DFT results

When SiH2Cl adsorbed on Si-terminated CoSi2(111) precovered with 6.3 CH2CHCH2 per nm² (1.12 nm² cell) is calculated with rev-vdW-DF2 (remark: the surface itself rearranges; the layer rearranges into a higher form than its reference, and a lower one may exist; the search may have missed a lower arrangement of the layer), the d_min(Si–Co), adsorbate Si to surface Co is 2.21 Å, the shortest silicon-silicon bond from adsorbate to surface is 2.44 Å, the d_min(H–Si), adsorbate H to surface Si is 1.62 Å, the maximum Si-H bond length within the adsorbate is 1.77 Å and the d(Si–Cl) in the adsorbate is 2.13 Å.

When atomic Si adsorbed on Co/Si-terminated CoSi(100) precovered with 7.7 O per nm² (1.17 nm² cell) is calculated with rev-vdW-DF2 (remark: the layer rearranges into a lower form than its reference; the layer has a lower arrangement that the search missed), the d_min(Si–Co), adsorbate Si to surface Co is 2.35 Å and the shortest silicon-silicon bond from adsorbate to surface is 2.36 Å.

We ran rev-vdW-DF2 on adsorbed SiF2 on bare Co(0001) (adsorbed without dissociation, 1.19/nm²) and found that its d_min(Si_ads-Co_surf) is 2.25 Å.